Within r²SCAN+D3(BJ), Mg2Ti3AlS8 (R-3m) is found to have an electronic density of states near the Fermi level (within about 0.4 eV) of 0.402 states/eV per atom, a degree of spin polarisation around E_F of 95.32 % and a largest on-site spin moment of 0.841 μ_B.

GeO4Sn (I4_1md, no. 109) was studied in PBEsol, where its volume equals 10.8 Å3/atom.

Within r²SCAN+D3(BJ), a sheet of TaSn2Se6 (C2/m) (1 layer) is found to have a mean nearest-neighbour distance of 2.632 Å, a z_max − z_min of the atomic positions of 3.230 Å, an a of 3.696 Å and a b-axis length of 20.19 Å.

Within HSE06, a vanadium-for-hafnium substitution in Hf2IrNi3Si4 (P-4m2, no. 115) (sublattice concentration 1/8) is found to have an electronic density of states near the Fermi level (within about 0.4 eV) of 0.232 states/eV per atom, a degree of spin polarisation around E_F of 5.16 %, a total spin moment per cell of 1.89 μ_B and a largest on-site spin moment of 2.305 μ_B.

A chromium-for-silver substitution in L12 Ag3In (sublattice concentration 1/24) was studied in r2SCAN, where its a equals 4.185 Å, its average distance from the dopant site to its 12 nearest neighbors equals 2.953 Å and its atomic volume change ΔΩ/Ω_0 equals 0.025 %.

A neutral Si-on-Ge antisite (site 3 of 3) in Co8Ge5Si3 (R3) (32-atom cell, from the pure elements) was studied in PBEsol, where its E_form equals -0.83 eV.

Within PBEsol, OTi3Zn2 (P4_132, no. 213) is found to have an incompressibility of 160 GPa.

Neutral interstitial hydrogen in AgO8Pd6Y (Pm-3, no. 200) (periodic cell with 32 atoms) was studied in PBEsol, where its calculated HOMO-LUMO gap equals 0.000 eV.

The (100) surface of Fe4Co3Pd (I4/mmm) (3.8 Å film) was studied in HSE06 (remark: doubtful: it includes the strain energy of another functional's geometry), where its surface energy equals 2.13 J/m2.

A (10-10) slab of Cu3Zr (P6_3/mmc, no. 194) (9.7 Å thin film) was studied in r2SCAN, where its workfunction equals 3.73 eV.

AlAs3Ga3Sb (R3m, no. 160) was studied in PBEsol, where its incompressibility equals 64 GPa.

A titanium-for-hafnium substitution in HfN2Ta (P-3m1, no. 164) (sublattice concentration 1/9) was studied in HSE06, where its ΔE_sub equals -0.46 eV.

Sc6GeTe5 (C2/m) was studied in PBEsol (remark: without LO-TO splitting), where its ω_max(Γ) equals 259 1/cm.

Ag2BiCl6Tl (R3, no. 146) was studied in r2SCAN, where its a equals 7.156 Å and its c-axis length equals 19.18 Å.

A neutral C interstitial in VIrRh2 (P4/mmm) (32-atom cell, from the pure elements) was studied in rev-vdW-DF2 (remark: doubtful: it includes the strain energy of another functional's geometry), where its E_form equals 1.42 eV.

Within PBEsol, a neutral Cd-on-Hg antisite (site 3 of 3) in MgCdHg6Se8 (Amm2) (32-atom cell, from the pure elements) is found to have an E_form of -0.71 eV.